Computed values

AlN (space group Fm-3m), +1.2% biaxial strain in the (001) plane | r2SCANh | calculated band gap Eg 5.92 eV; vs experiment: unstrained AlN (hexagonal): band gap = 6.2 eV (300 K, direct)
NaCdI3 (sodium cadmium iodide) (space group #12) | SevenNet-0+D3(BJ) (machine-learned potential) | bulk modulus 17 GPa